{"compound": "YRhPt", "space_group": "Imma", "method": "r2SCAN meta-GGA", "mean Bader basin volume (Y) [Å³]": 14.6, "mean Bader basin volume (Rh) [Å³]": 18.7, "mean Bader basin volume (Pt) [Å³]": 21.0}
{"compound": "tetragonal IrRuCaAs2", "space_group": "No. 119", "method": "r2SCAN meta-GGA", "mean Bader basin volume (Ca) [Å³]": 14.2, "mean Bader basin volume (Ru) [Å³]": 18.0, "mean Bader basin volume (Ir) [Å³]": 21.1, "mean Bader basin volume (As) [Å³]": 20.3}
{"compound": "Zr8In2C3N3", "space_group": "P-3m1", "method": "r2SCAN meta-GGA", "mean Bader basin volume (Zr) [Å³]": 13.1, "mean Bader basin volume (In) [Å³]": 28.3, "mean Bader basin volume (C) [Å³]": 14.5, "mean Bader basin volume (N) [Å³]": 12.9}
{"compound": "LiSrSmS3", "space_group": "C2/m", "method": "r2SCAN meta-GGA", "mean Bader basin volume (Li) [Å³]": 4.0, "mean Bader basin volume (Sr) [Å³]": 19.0, "mean Bader basin volume (Sm) [Å³]": 17.4, "mean Bader basin volume (S) [Å³]": 33.3}
{"compound": "monoclinic MoSc2", "space_group": "No. 12", "method": "r2SCAN meta-GGA", "mean Bader basin volume (Sc) [Å³]": 16.9, "mean Bader basin volume (Mo) [Å³]": 29.6}
{"compound": "orthorhombic NH4HF2", "space_group": "No. 53", "method": "r2SCAN+rVV10", "mean Bader basin volume (N) [Å³]": 14.9, "mean Bader basin volume (H) [Å³]": 2.1, "mean Bader basin volume (F) [Å³]": 16.6}
{"compound": "rhombohedral Ce3LiRb4Se8", "space_group": "No. 166", "method": "r2SCAN+rVV10", "mean Bader basin volume (Rb) [Å³]": 28.7, "mean Bader basin volume (Li) [Å³]": 4.5, "mean Bader basin volume (Ce) [Å³]": 20.2, "mean Bader basin volume (Se) [Å³]": 39.8}
{"compound": "orthorhombic AlAuCe", "space_group": "No. 62", "method": "r2SCAN meta-GGA", "mean Bader basin volume (Ce) [Å³]": 21.7, "mean Bader basin volume (Au) [Å³]": 32.5, "mean Bader basin volume (Al) [Å³]": 13.1}
{"compound": "monoclinic Y4CI5", "space_group": "No. 12", "method": "r2SCAN+rVV10", "mean Bader basin volume (Y) [Å³]": 17.0, "mean Bader basin volume (C) [Å³]": 22.9, "mean Bader basin volume (I) [Å³]": 42.6}
{"compound": "Zr2AtCl5", "space_group": "Amm2", "method": "r2SCAN+rVV10", "mean Bader basin volume (Zr) [Å³]": 13.5, "mean Bader basin volume (At) [Å³]": 49.5, "mean Bader basin volume (Cl) [Å³]": 32.1}
{"compound": "tetragonal Zn4Pt5Co", "space_group": "No. 123", "method": "r2SCAN meta-GGA", "mean Bader basin volume (Co) [Å³]": 10.0, "mean Bader basin volume (Pt) [Å³]": 17.9, "mean Bader basin volume (Zn) [Å³]": 10.1}
{"compound": "tetragonal Ga7RhLa2", "space_group": "No. 115", "method": "r2SCAN meta-GGA", "mean Bader basin volume (La) [Å³]": 22.7, "mean Bader basin volume (Rh) [Å³]": 21.9, "mean Bader basin volume (Ga) [Å³]": 18.5}
{"compound": "tetragonal GaIn3Ba", "space_group": "No. 107", "method": "r2SCAN meta-GGA", "mean Bader basin volume (Ba) [Å³]": 29.2, "mean Bader basin volume (In) [Å³]": 28.8, "mean Bader basin volume (Ga) [Å³]": 24.9}
{"compound": "cubic AlPdSi", "space_group": "No. 216", "method": "r2SCAN meta-GGA", "mean Bader basin volume (Pd) [Å³]": 24.9, "mean Bader basin volume (Al) [Å³]": 6.5, "mean Bader basin volume (Si) [Å³]": 17.0}
{"compound": "monoclinic Sc6ZnSe3S2", "space_group": "No. 12", "method": "r2SCAN meta-GGA", "mean Bader basin volume (Zn) [Å³]": 27.7, "mean Bader basin volume (Sc) [Å³]": 11.4, "mean Bader basin volume (Se) [Å³]": 28.9, "mean Bader basin volume (S) [Å³]": 25.6}
{"compound": "hexagonal PdCa2Ge3", "space_group": "No. 191", "method": "r2SCAN meta-GGA", "mean Bader basin volume (Ca) [Å³]": 14.2, "mean Bader basin volume (Pd) [Å³]": 26.4, "mean Bader basin volume (Ge) [Å³]": 25.4}